Formula & Space group & System & Theory & Isotropic ¹³C hyperfine coupling a [MHz] & Axial ¹³C hyperfine coupling b (A∥ = a + 2b) [MHz] & Net spin on the atom (in its Voronoi cell) [electrons] \\
\hline
4H-SiC & P63mc & Al on Si's site next to vanadium (V, which isn't a vacancy) on Si's site, 4H polytype, charge -1, spin 1/2, on the hexagonal site of Si and the quasi-cubic site of Si, about Cs symmetry, nucleus: C with 3 Si at 1.87 Å and 1 V at 1.97 Å, 1.97 Å from the atom with the most spin, mean of 2 alike & PBEsol on HSE06 geometries & -13.8 & 0.81 & 0.000 \\
cubic diamond (C) & - & mercury at a substitutional site (HgC), charge 0, spin 1, about C2v symmetry, nucleus: C with 3 C at 1.47 to 1.51 Å and 1 Hg at 1.91 Å, 3.14 Å from the atom with the most spin, mean of 2 alike & PBEsol on HSE06 geometries & 2.72 & 7.18 & 0.127 \\